DFT results

Task: estimate the r2SCAN result for Zn3MgCa3 (P2_1/m).
Answer: average atomic basin volume of calcium from Bader analysis 21.5 Å³, average atomic basin volume of magnesium from Bader analysis 11.1 Å³ and average atomic basin volume of zinc from Bader analysis 38.3 Å³

Task: estimate the r2SCAN+rVV10 result for TeSe2 (R-3m).
Answer: average atomic basin volume of tellurium from Bader analysis 22.1 Å³ and average atomic basin volume of selenium from Bader analysis 31.0 Å³

Task: estimate the r2SCAN result for AgRh5Mg6 (Cmmm).
Answer: average atomic basin volume of magnesium from Bader analysis 5.3 Å³, average atomic basin volume of rhodium from Bader analysis 25.4 Å³ and average atomic basin volume of silver from Bader analysis 23.2 Å³

Q: What does r2SCAN give for Al3AuV12 (Pmmm)?
A: The average atomic basin volume of vanadium from Bader analysis is 13.1 Å³, the average atomic basin volume of gold from Bader analysis is 22.5 Å³ and the average atomic basin volume of aluminum from Bader analysis is 15.1 Å³.

Task: estimate the r2SCAN result for RuMgO4 (P2_1/c).
Answer: average atomic basin volume of magnesium from Bader analysis 4.6 Å³, average atomic basin volume of ruthenium from Bader analysis 9.3 Å³ and average atomic basin volume of oxygen from Bader analysis 12.6 Å³

Q: What does r2SCAN+U give for Ce2Br5 (P2_1/m)?
A: The average atomic basin volume of cerium from Bader analysis is 22.8 Å³ and the average atomic basin volume of bromine from Bader analysis is 35.8 Å³.

Q: What does r2SCAN give for SrZnSe2O6 (P2_1/c)?
A: The average atomic basin volume of strontium from Bader analysis is 17.0 Å³, the average atomic basin volume of zinc from Bader analysis is 10.3 Å³, the average atomic basin volume of selenium from Bader analysis is 17.7 Å³ and the average atomic basin volume of oxygen from Bader analysis is 15.7 Å³.

Task: estimate the r2SCAN result for Pd7As (Fm-3m).
Answer: average atomic basin volume of palladium from Bader analysis 14.9 Å³ and average atomic basin volume of arsenic from Bader analysis 15.1 Å³